At the ωB97X-D3(BJ) level, the gas-phase ligand exchange ZnCl2 + SiH(CH3)3 → ZnHCl + SiCl(CH3)3 shows a Zn-H distance (new bond in the first product) of 1.52 Å, a Zn-H Mayer bond order (new bond in the first product) of 0.96, a Hirshfeld charge on the Zn in the first product of 0.45 e, a Si-Cl distance (new bond in the second product) of 2.08 Å, a Si-Cl Mayer bond order (new bond in the second product) of 1.09 and a Hirshfeld charge on the Si in the second product of 0.39 e.